{"formula": "Co2NiCu3Sn6", "sg": "R-3", "xc": "r2SCAN+SOC", "DOS near E_F (about ±0.4 eV) [states/eV per atom]": 0.532}
{"formula": "InAl5As3Bi3", "sg": "P3m1", "xc": "r2SCAN+D3(BJ)", "remark": "doubtful: it includes the strain energy of another functional's geometry", "ΔE_f [eV per atom]": -0.19}
{"formula": "half-Heusler ZrCoAs", "case": "biaxially strained by +2.4% in the (001) plane, cell otherwise fixed", "xc": "WC", "theoretical energy gap [eV]": 1.15}
{"formula": "Zr4Te3Se", "sg": "I4mm", "xc": "PBEsol", "aggregate compressional wave velocity V_P [km/s]": 3.921, "aggregate shear-wave velocity V_S [km/s]": 2.230, "θ_D^el [K]": 259.7}
{"formula": "Ir2Ag5", "sg": "C2/m", "xc": "LDA", "DOS near E_F (about ±0.2 eV) [states/eV per atom]": 0.839}
{"formula": "Ag7Sn", "sg": "Fm-3m", "xc": "r2SCAN", "atomic volume [Å³ per atom]": 18.0}
{"formula": "CoAlSi", "sg": "P21/m", "case": "3 GPa", "xc": "MS-B86bl", "DOS near E_F (about ±0.2 eV) [states/eV per atom]": 0.460}
{"formula": "MgCd2Sn2Se5", "sg": "R3m", "xc": "HSE06", "ΔE_f [eV per atom]": -0.66}
{"formula": "GaAl2BN4", "sg": "I-4", "case": "(001)-plane biaxial strain: -3%", "xc": "PBEsol", "total energy per atom referenced to zero strain [meV atom⁻¹]": 19.85, "mean in-plane stress σ_∥ (positive = tensile) [GPa]": -11.53}
{"formula": "Ti8CN", "sg": "Fm-3m", "xc": "HISS", "bulk modulus K [GPa]": 179}
{"formula": "ScAgSe2", "sg": "R3m", "case": "uniaxial [0001] strain of +3%, laterally clamped", "xc": "MS-B86bl", "theoretical energy gap [eV]": 1.17}
{"formula": "Fe4SiGe3", "sg": "Im-3m", "xc": "HSE06", "ΔE_f [eV per atom]": 0.49}
{"formula": "Y3TiN4", "sg": "Cmmm", "xc": "PET-OMat-S (machine-learned potential)", "arithmetic mean of the Voigt and Reuss shear moduli [GPa]": 126.3, "VRH Young's modulus [GPa]": 304.2, "Poisson's ratio (Hill)": 0.205, "aggregate compressional wave velocity V_P [km/s]": 7.655, "aggregate shear-wave velocity V_S [km/s]": 4.665, "θ_D^el [K]": 648.2}
{"formula": "Ba3Sn2O7", "sg": "Cmmm", "xc": "r2SCAN", "remark": "without LO-TO splitting", "highest optical phonon frequency at Γ [cm^-1]": 683}
{"formula": "Ti2AuAgAl2", "sg": "P-6m2", "xc": "SCAN+rVV10", "DOS near E_F (about ±0.2 eV) [states/eV per atom]": 0.843}
{"formula": "InGaSb2", "sg": "Pmn21", "xc": "PBEsol", "lowest Γ-point phonon frequency excluding acoustic modes (imaginary reported as negative) [cm^-1]": 26.91, "average lattice thermal conductivity at 300 K [W/mK]": 8.800, "mean κ_lat of the monoisotopic crystal at T = 300 K [W/mK]": 8.865, "measured": "Ga0.5In0.5Sb (alloy, F-43m): thermal conductivity = 0.053 W/(cm K) (polycrystal, 300 K)"}
{"formula": "MnAu3S4", "sg": "I-42m", "xc": "PBEsol", "ΔE_f [eV per atom]": -0.06}
{"formula": "CsRbCaBrI3", "sg": "Imm2", "xc": "PBEsol", "theoretical smallest direct gap [eV]": 3.926}
{"formula": "Mn3BiI3", "sg": "Pm", "xc": "r2SCAN", "remark": "not the ground state; doubtful: it relaxed to a cell whose proportions differ from the given one's by over 8%", "bulk modulus K [GPa]": 14}
{"formula": "MgPb2SnS4", "sg": "C2/m", "case": "3 GPa", "xc": "MACE-MPA-0 (machine-learned potential)", "remark": "without LO-TO splitting", "highest optical phonon frequency at Γ [cm^-1]": 256}
{"formula": "HgCd4Se4Te", "sg": "Imm2", "xc": "PET-OMAD-S (machine-learned potential)", "bulk modulus K [GPa]": 49}
{"formula": "Ti2AlAg", "sg": "P4/mmm", "xc": "LDA", "remark": "without LO-TO splitting", "highest optical phonon frequency at Γ [cm^-1]": 333}
{"formula": "AuPd3", "sg": "Pmm2", "xc": "PET-MAD-S 1.6 (machine-learned potential)", "ΔE_f [eV per atom]": 0.01}
{"formula": "Sb2S2Te", "sg": "R3m", "xc": "HSE06", "theoretical energy gap [eV]": 1.05}
{"formula": "KSmSe2", "sg": "R-3m", "xc": "CHGNet 0.3.0 (machine-learned potential)", "atomic volume [Å³ per atom]": 31.0}
{"formula": "Mg3BN3", "sg": "P63/mmc", "case": "+0.5% biaxial strain in the (11-20) plane", "xc": "PET-OMat-S (machine-learned potential)", "total energy per atom referenced to zero strain [meV atom⁻¹]": 0.339, "mean in-plane stress σ_∥ (positive = tensile) [GPa]": 0.864}
{"formula": "WRuCoNi", "sg": "Pmmm", "xc": "r2SCAN+rVV10", "ΔE_f [eV per atom]": 0.02}
{"formula": "BaHgAsH", "sg": "P4/nmm", "case": "-1% biaxial strain in the (001) plane", "xc": "PBEsol", "lowest Γ-point phonon frequency excluding acoustic modes (imaginary reported as negative) [cm^-1]": 37.72}
{"formula": "HfRu2TiO8", "sg": "Cmm2", "xc": "PET-OMAD-S (machine-learned potential)", "remark": "without LO-TO splitting", "highest optical phonon frequency at Γ [cm^-1]": 724}
{"formula": "RhIrCu4", "sg": "P4/mmm", "xc": "PBEsol", "lowest Γ-point phonon frequency excluding acoustic modes (imaginary reported as negative) [cm^-1]": 75.96, "phonon-limited basal-plane resistivity at 300 K [micro-ohm cm]": 10.01, "c-axis resistivity due to electron-phonon scattering at 300 K [micro-ohm cm]": 25.72, "λ_ep": 0.274, "conduction-electron mean free path at 300 K [nm]": 6.705}
{"formula": "SrAg2Ge2", "sg": "I4/mmm", "xc": "r2SCAN+SOC", "theoretical energy gap [eV]": 0.00}
{"formula": "MnAlF5", "sg": "Immm", "xc": "PBEsol", "net magnetic moment μ [Bohr magnetons per atom]": 0.71}